DFT results

At the the study of adsorption in BEEF-vdW (on RPBE's structures) level, a (211)-oriented surface of bcc Au shows a Bayesian error estimate σ for the adsorption energy of hydrogen (BEEF-vdW) of 0.16 eV, a BEEF-vdW ensemble spread in ΔE_ads(OOH) of 0.30 eV and a BEEF-vdW error estimate for the adsorption energy of H relative to that of OOH of 0.34 eV.
At the the study of adsorption in BEEF-vdW (on RPBE's structures) level, a (010)-oriented surface of ZrIr in Cmcm (slab: large) shows a Bayesian error estimate σ for the adsorption energy of hydrogen (BEEF-vdW) of 0.07 eV.